First-principles data

[PBEsol] TiHfMg2O6 [No. 146], under uniaxial strain of +0.75% in the [0001] direction: energy relative to the unstrained structure = 0.422 meV/atom, uniaxial normal stress (compression negative) = 1.684 GPa
[PBEsol] Be7MgS5Se3 [No. 156]: average electron effective mass = 0.51 mₑ
[WC] ZnRuSr2O6 [No. 12]: volume per atom = 12.2 A^3/atom
[PET-OMAD-S (machine-learned potential)] BaSb2O6 [P4/mmm], +2% biaxial strain in the (001) plane (remark: without LO-TO splitting): maximum zone-center phonon frequency (no LO-TO splitting) = 842 cm-1